crystal, system, functional, remark, out-of-plane polar cation-anion offset in cation plane 13 [Å], out-of-plane polar cation-anion offset in cation plane 14 [Å], out-of-plane polar cation-anion offset in cation plane 15 [Å], out-of-plane polar cation-anion offset in cation plane 16 [Å], out-of-plane polar cation-anion offset in cation plane 17 [Å]
tetragonal P4mm BaTiO3(001) ferroelectric capacitor with Pt(001) electrodes under short-circuit boundary conditions, "17 cation planes thick, ending in BaO, at -2% biaxial strain, fcc Pt strained to fit the film, abrupt single-domain model, planes counted from the interface that the polarization points away from", r²SCAN+rVV10, not checked against measurements, 0.22, 0.21, 0.23, 0.20, 0.28
a shorted capacitor of tetragonal (P4mm) PbTiO3 (001) between Pt(001) electrodes, "17 cation planes thick, ending in TiO2, at -3% biaxial strain, fcc Pt strained to fit the film, abrupt single-domain model, planes counted from the interface that the polarization points away from", r²SCAN+rVV10, not checked against measurements, 0.51, 0.73, 0.50, 0.75, 0.61